Computed values

Calculations on ZnV4GaC2 in P-6m2, No. 187 with DFT-HSE06 yield a calculated band gap Eg of 0.0 eV.